First-principles data

ωB97M-V/SMD//B3LYP-D4 gives the third intermediate in the aqueous cleavage of the Ge-O bond of Ge(OGeH3)2(OH)-OGeH3 (a cluster model of GeO2) by acid hydrolysis with H3O⁺ (3 further explicit waters, etchant at 1 mol/L, associative path; at this point: adduct) a WBI of the Ge–O bond to the leaving group of 0.75, an intrinsic atomic orbital partial charge on the central germanium atom of 1.72 e and a charge of the departing O atom in the intrinsic atomic orbital basis of -0.91 e. ωB97M-V/SMD//B3LYP-D4 gives the sixth transition state in the aqueous cleavage of the Ge-O bond of Ge(OH)F2-OGe(OH)3 (a cluster model of GeO2) by HF2⁻ (3 further explicit waters, etchant at 1 mol/L, associative path; at this point: Ge-O breaks) a WBI of the Ge–O bond to the leaving group of 0.04, an intrinsic atomic orbital partial charge on the central germanium atom of 1.90 e and a charge of the departing O atom in the intrinsic atomic orbital basis of -0.88 e. ωB97M-V/SMD//B3LYP-D4 gives the second intermediate in the aqueous cleavage of the Ge-O bond of Ge(OH)F2-OSiH3 (a cluster model of SiGe's oxide) by HCl (3 further explicit waters, etchant at 1 mol/L, its parts already together, associative path; at this point: adduct) a WBI of the Ge–O bond to the leaving group of 0.64, an intrinsic atomic orbital partial charge on the central germanium atom of 1.65 e, a charge of the departing O atom in the intrinsic atomic orbital basis of -1.00 e and a Wiberg bond order of the new Ge–Cl bond of 0.71. ωB97M-V/SMD//B3LYP-D4 predicts that the fourth transition state in the aqueous cleavage of the Ge-O bond of Ge(OH)F2-OSiH3 (a cluster model of SiGe's oxide) by acid hydrolysis with H3O⁺ (3 further explicit waters, etchant at 1 mol/L, associative path; at this point: Ge-O breaks) has a WBI of the Ge–O bond to the leaving group of 0.06, an intrinsic atomic orbital partial charge on the central germanium atom of 1.92 e and a charge of the departing O atom in the intrinsic atomic orbital basis of -0.89 e. ωB97M-V/SMD//B3LYP-D4 predicts that the intermediate in the aqueous cleavage of the Ge-O bond of Ge(OH)3-OSiH3 (a cluster model of SiGe's oxide) by HF2⁻ (6 further explicit waters, etchant at 1 mol/L, associative path; at this point: adduct) has a WBI of the Ge–O bond to the leaving group of 0.51, an intrinsic atomic orbital partial charge on the central germanium atom of 1.76 e, a charge of the departing O atom in the intrinsic atomic orbital basis of -0.98 e and a Wiberg bond order of the new Ge–F bond of 0.48. ωB97M-V/SMD//B3LYP-D4 gives the first intermediate in the aqueous cleavage of the Ge-O bond of Ge(OH)F2-OSiH3 (a cluster model of SiGe's oxide) by water (3 further explicit waters, in pure water, associative path; at this point: adduct) a WBI of the Ge–O bond to the leaving group of 0.71, an intrinsic atomic orbital partial charge on the central germanium atom of 1.83 e and a charge of the departing O atom in the intrinsic atomic orbital basis of -0.99 e. ωB97M-V/SMD//B3LYP-D4 gives the third transition state in the aqueous cleavage of the Ge-O bond of Ge(OH)3-OSiH3 (a cluster model of SiGe's oxide) by H3PO4 (6 further explicit waters, etchant at 1 mol/L, associative path; at this point: Ge-O breaks) a WBI of the Ge–O bond to the leaving group of 0.14, an intrinsic atomic orbital partial charge on the central germanium atom of 1.77 e and a charge of the departing O atom in the intrinsic atomic orbital basis of -0.89 e. ωB97M-V/SMD//B3LYP-D4 predicts that the first TS on the Ge–O cleavage pathway for water attack on the GeO2 model cluster Ge(OH)3-OGe(OH)3 in aqueous solution (2 further explicit waters, in pure water, associative path; at this point: Ge-O forms) has a WBI of the Ge–O bond to the leaving group of 0.76, an intrinsic atomic orbital partial charge on the central germanium atom of 1.77 e, a charge of the departing O atom in the intrinsic atomic orbital basis of -0.93 e and a WBI(Ge–O, forming) of 0.13. ωB97M-V/SMD//B3LYP-D4 predicts that the third intermediate in breaking the Ge-O bond of the GeO2 model cluster Ge(OH)F2-OGe(OH)3 with HF2⁻ ions in water (3 further explicit waters, etchant at 1 mol/L, associative path; at this point: adduct) has a WBI of the Ge–O bond to the leaving group of 0.69 and a charge of the departing O atom in the intrinsic atomic orbital basis of -0.92 e. ωB97M-V/SMD//B3LYP-D4 predicts that the first intermediate along the pathway for aqueous Ge–O cleavage by HCl in GeO2 modeled as the Ge(OGeH3)2(OH)-OGeH3 cluster (3 further explicit waters, etchant at 1 mol/L, its parts already together, associative path; at this point: adduct) has a WBI of the Ge–O bond to the leaving group of 0.73, an intrinsic atomic orbital partial charge on the central germanium atom of 1.59 e, a charge of the departing O atom in the intrinsic atomic orbital basis of -0.91 e and a Wiberg bond order of the new Ge–Cl bond of 0.59.